First-principles data

Al2B4N5As (R3)
functional: GGA-PBEsol
calculated energy gap: 3.11 eV

MgScGaO4 (Imma)
functional: GGA-PBEsol
remark: without LO-TO splitting
top zone-centre optical mode: 691 cm-1

BaMgSe2 (Cmcm)
functional: SevenNet-l3i5 (machine-learned potential)
formation energy: -1.62 eV per atom

LiHg2TlSe2S2 (C2)
functional: PET-MAD-S 1.6 (machine-learned potential)
polycrystalline shear modulus in the Voigt-Reuss-Hill approximation: 14.39 GPa
Young's modulus (Voigt–Reuss–Hill average): 38.55 GPa
max. Γ phonon freq. (computed cell): 371.9 cm-1
formation energy referenced to the I-42m phases of LiHg2TlS4 and LiHg2TlSe4: 1.334 meV/atom
ν_VRH: 0.340
longitudinal sound speed in the polycrystalline material: 3.022 km/s

TeSe2 (R-3m), +3% biaxial strain in the (0001) plane
functional: rev-vdW-DF2
strain energy E_s: 11.81 meV/atom
⟨σ_∥⟩ (tension positive): 2.165 GPa

MgZn3Se4 (R3m)
functional: AM05
average volume per atom: 24.2 Å³ per atom

Ga2SeTe2 (Imm2), +3% biaxial strain in the (001) plane
functional: GGA-PBEsol
average volume per atom: 29.7 Å³ per atom

BaLaAg2Sb2 (P-3m1)
functional: HSE
electronic density of states near the Fermi level (within about 0.2 eV): 0.435 states/eV per atom

In3Ga2As4Sb (R3m), -1% biaxial strain in the (0001) plane
functional: MACE-MPA-0 (machine-learned potential)
average volume per atom: 28.3 Å³ per atom

Al2PSb (R3m), +2.25% uniaxial strain along [0001]
functional: r²SCAN
strain energy E_s: 4.951 meV/atom
σ_uniaxial (tensile > 0): 2.844 GPa

Pd3Si (Pm-3m)
functional: OFR2
electronic density of states near the Fermi level (within about 0.2 eV): 0.287 states/eV per atom
average v_F: 2.351 10⁵ m/s

Bi2Te3 (I41md)
functional: GGA-PBEsol
calculated density: 7.378 g cm⁻³
average nearest-neighbor distance: 2.981 Å
unit-cell parameter a: 7.420 Å
unit-cell edge length c: 13.09 Å
mean distance d_avg of the 4 nearest atoms from the Bi site: 3.054 Å
experiment: Bi2Te3 (tellurobismuthite, R-3m): density 7.74 g/cm³

In5NP4 (R3m), -3% uniaxial strain along [0001]
functional: SevenNet-0 (machine-learned potential)
remark: without LO-TO splitting
top zone-centre optical mode: 469 cm-1

MgGeP2O8 (C2/m), -1% uniaxial strain along [001]
functional: SevenNet-0+D3(BJ) (machine-learned potential)
strain energy E_s: 0.376 meV/atom
σ_uniaxial (tensile > 0): -1.153 GPa

HgSc4As4Se (R3m), +1.5% uniaxial strain along [11-20]
functional: HSE
calculated energy gap: 2.11 eV

PdNO2Br6 (Cmmm), at 1.5 GPa
functional: HSE06+D3(BJ)
calculated energy gap: 0.00 eV

wurtzite InP (P63mc), +1.5% shear strain between [11-20] and [0001]
functional: GGA-PBEsol
strain energy E_s: 0.466 meV/atom
τ: 0.400 GPa

Ir4Cu3 (R3)
functional: HSE
remark: without LO-TO splitting
top zone-centre optical mode: 226 cm-1

GdCo2Si2 (P4/mmm), on the lattice of GdIr2Si2
functional: r²SCAN
remark: doubtful
max. Γ phonon freq. (computed cell): 351.3 cm-1

La3YBi4 (Cmmm), +6.75% shear strain between [100] and [001]
functional: GGA-PBEsol
electronic density of states near the Fermi level (within about 0.2 eV): 0.154 states/eV per atom
strain energy E_s: 29.67 meV/atom
τ: 4.173 GPa

In5N2As2Sb (R3m)
functional: GGA-PBEsol
formation energy: 0.17 eV per atom

Ag3GeS4 (I-42m)
functional: GGA-PBEsol
intrinsic resistivity at 300 K: 134.7 micro-ohm cm

MgZr2N (R3m)
functional: rSCAN
remark: doubtful: it includes the strain energy of another functional's geometry
formation energy: -1.00 eV per atom

Al3GaS2Te4 (P1)
functional: r²SCAN
remark: doubtful: two programs disagree under PBEsol
average nearest-neighbor distance: 2.382 Å
mean shortest distance from Ga to any other atom: 2.230 Å